When NbMnSb (space group F-43m) is calculated with r2SCAN, the decomposition energy ΔE_d (compound minus competing phases) is 121 meV atom⁻¹ and the density of states at the Fermi energy is 0.34 per eV per atom.